Simulation summary

According to hybrid DFT (HSE06), CuMg2(AsO4)2 in P-1 has a computed minimum direct band gap of 4.29 eV.
According to DFT (r2SCAN), InLa3 in P6_3/mmc, no. 194 has an elastic shear modulus of 16.8 GPa, a Young's modulus of 43.9 GPa, a Poisson's ratio (μ) of 0.30, a mass per unit volume of 6.69 g cm⁻³, a bulk modulus of 37.4 GPa and an A^U of 0.14.
At the DFT (r2SCAN) level, Co10FeMn4Si5 in R-3m, no. 166 shows a mean Bader basin volume V_Bader of Mn of 9.5 Å³, a mean Bader basin volume V_Bader of Fe of 9.7 Å³, a mean Bader basin volume V_Bader of Co of 11.2 Å³ and a mean Bader basin volume V_Bader of Si of 11.7 Å³.
According to hybrid DFT (HSE06), ScVO3 in R-3 has a computed VBM–CBM gap of 2.7 eV.
According to DFT (r2SCAN), Au3Pd12Sn in P4/mmm, no. 123 has a 5p orbital population per Sn atom (occupied states) of 2.4 and a normalized first moment of the occupied Sn 5p projected density of states about E_F of -4.28 eV.
According to DFT (r2SCAN), Zr2Pd4Zn3 in C2/m has a mean Bader basin volume V_Bader of Zr of 13.3 Å³, a mean Bader basin volume V_Bader of Pd of 18.7 Å³ and a mean Bader basin volume V_Bader of Zn of 13.7 Å³.
According to DFT (r2SCAN), AgF2O2Ta in P2_1/m, no. 11 has a 2p orbital population per F atom (occupied states) of 5.6 and a centroid of the occupied F 2p PDOS (E_VBM = 0) of -4.46 eV.
According to DFT (r2SCAN), Ir4RhTa5 in P4/mmm, no. 123 has a wavelength of the reflectance dip of 730 nm and a reflectivity at the dip wavelength of 38 %.